Simulation summary

SevenNet-l3i5 (machine-learned potential) predicts that WCoPtNi (space group Pmmm) has a formation energy of -0.16 eV/atom.
r²SCAN gives PtTeSe (space group P3m1) (remark: doubtful: it includes the strain energy of another functional's geometry) a formation energy of -0.41 eV/atom.